DFT results

## vitreous Na2Si2O5, one H2O molecule, at one cell's bottleneck, in a ring of 4 Na, 2 Si and 6 O atoms, centred 1.94 Å from the nearest atom of the undisturbed glass, closest contact H to O 1.48 Å, at the transition state
r2SCAN+rVV10 results
remark: a learned potential made the glass; bonds of the glass change; for the intact gas, which may also react with the glass; one of the path's saddles is unconfirmed, so the barrier may be too low; a lower path may be missing
harmonic wavenumber of the guest with the glass held still (highest mode): 3730 cm-1
harmonic wavenumber of the guest with the glass held still (2nd highest mode): 2620 cm-1
harmonic wavenumber of the guest with the glass held still (3rd highest mode): 1690 cm-1
harmonic wavenumber of the guest with the glass held still (4th highest mode): 1150 cm-1
harmonic wavenumber of the guest with the glass held still (5th highest mode): 720 cm-1
harmonic wavenumber of the guest with the glass held still (6th highest mode): 500 cm-1

## amorphous As2Se3, one He atom, at one cell's lowest site, centred 3.27 Å from the nearest atom of the undisturbed glass, closest contact He to Se 3.38 Å, at rest
r2SCAN+rVV10 results
remark: a learned potential made the glass
harmonic wavenumber of the guest with the glass held still (highest mode): 140 cm-1
harmonic wavenumber of the guest with the glass held still (2nd highest mode): 90 cm-1

## non-crystalline SiC hydrogenated to 42 at.% H (cell formula Si40C44H60), one CO molecule, at one cell's bottleneck, in a ring of 9 Si and 9 C atoms, centred 1.61 Å from the nearest atom of the undisturbed glass, closest contact C to H 1.85 Å, at the transition state
r2SCAN+rVV10 results
remark: the glass is a bond-switching model; for the intact gas, which may also react with the glass
harmonic wavenumber of the guest with the glass held still (highest mode): 2090 cm-1
harmonic wavenumber of the guest with the glass held still (2nd highest mode): 320 cm-1
harmonic wavenumber of the guest with the glass held still (3rd highest mode): 290 cm-1
harmonic wavenumber of the guest with the glass held still (4th highest mode): 200 cm-1
harmonic wavenumber of the guest with the glass held still (5th highest mode): 170 cm-1

## vitreous GeO2, one H2O molecule, energetically preferred site in one glass model, centered 2.35 Å from the nearest atom of the unperturbed network, closest approach H–O at 1.74 Å, guest at rest
r2SCAN+rVV10 results
remark: a learned potential made the glass
harmonic wavenumber of the guest with the glass held still (highest mode): 3370 cm-1
harmonic wavenumber of the guest with the glass held still (2nd highest mode): 3320 cm-1
harmonic wavenumber of the guest with the glass held still (3rd highest mode): 1630 cm-1
harmonic wavenumber of the guest with the glass held still (4th highest mode): 970 cm-1
harmonic wavenumber of the guest with the glass held still (5th highest mode): 840 cm-1
harmonic wavenumber of the guest with the glass held still (6th highest mode): 530 cm-1

## Si36O75H6 model of amorphous SiO2 with a 1:6 OH-to-Si ratio, one Cl2 molecule, at the TS, bottleneck of one cell, d(center–nearest atom) = 2.2 Å in the unperturbed host, guest–host d_min = 2.75 Å for Cl···H
r2SCAN+rVV10 results
remark: the glass is a bond-switching model
harmonic wavenumber of the guest with the glass held still (highest mode): 550 cm-1
harmonic wavenumber of the guest with the glass held still (2nd highest mode): 190 cm-1
harmonic wavenumber of the guest with the glass held still (3rd highest mode): 170 cm-1
harmonic wavenumber of the guest with the glass held still (4th highest mode): 130 cm-1
harmonic wavenumber of the guest with the glass held still (5th highest mode): 110 cm-1

## Si-rich hydrogenated amorphous silicon nitride (a-SiN:H, 13 at.% H, Si52N56H16 supercell), one H2 molecule, at one cell's bottleneck, in a ring of 7 Si and 5 N atoms, centred 1.3 Å from the nearest atom of the undisturbed glass, closest contact H to H 1.54 Å, at the transition state
r2SCAN+rVV10 results
remark: the glass is a bond-switching model
harmonic wavenumber of the guest with the glass held still (highest mode): 4230 cm-1
harmonic wavenumber of the guest with the glass held still (2nd highest mode): 1220 cm-1
harmonic wavenumber of the guest with the glass held still (3rd highest mode): 1000 cm-1
harmonic wavenumber of the guest with the glass held still (4th highest mode): 660 cm-1
harmonic wavenumber of the guest with the glass held still (5th highest mode): 300 cm-1

## hydrogenated amorphous silicon carbon nitride (SiCN:H) with 21 at.% H (model composition Si46N32C26H28), one CH4 molecule, at one cell's bottleneck, in a ring of 9 Si, 4 C and 5 N atoms, centred 1.18 Å from the nearest atom of the undisturbed glass, closest contact H to H 1.65 Å, at the transition state
r2SCAN+rVV10 results
remark: the glass is a bond-switching model; for the intact gas, which may also react with the glass
harmonic wavenumber of the guest with the glass held still (7th highest mode): 1380 cm-1
harmonic wavenumber of the guest with the glass held still (8th highest mode): 1340 cm-1
harmonic wavenumber of the guest with the glass held still (9th highest mode): 1320 cm-1
harmonic wavenumber of the guest with the glass held still (10th highest mode): 720 cm-1
harmonic wavenumber of the guest with the glass held still (11th highest mode): 520 cm-1
harmonic wavenumber of the guest with the glass held still (12th highest mode): 440 cm-1

## amorphous La2Si2O7, one N2 molecule, at one cell's lowest site, centred 2.59 Å from the nearest atom of the undisturbed glass, closest contact N to O 2.62 Å, at rest
r2SCAN+rVV10 results
remark: a learned potential made the glass; a lower site may be missing
harmonic wavenumber of the guest with the glass held still (highest mode): 2470 cm-1
harmonic wavenumber of the guest with the glass held still (2nd highest mode): 220 cm-1
harmonic wavenumber of the guest with the glass held still (3rd highest mode): 200 cm-1
harmonic wavenumber of the guest with the glass held still (4th highest mode): 180 cm-1
harmonic wavenumber of the guest with the glass held still (5th highest mode): 160 cm-1
harmonic wavenumber of the guest with the glass held still (6th highest mode): 100 cm-1